First-principles data

| Crystal | Case | Functional | ⁶⁹Ga quadrupole coupling constant [MHz] | Voronoi spin population of the atom [electrons] |
|---|---|---|---|---|
| wurtzite gallium mononitride | manganese-on-gallium substitution (Mn_Ga), charge 0, spin 2, about C3v symmetry, nucleus: Ga with 4 N at 1.95 to 1.96 Å, 3.17 Å from the atom with the most spin, mean of 3 alike | DD-PBE0 on HSE06 geometries | 3.61 | 0.003 |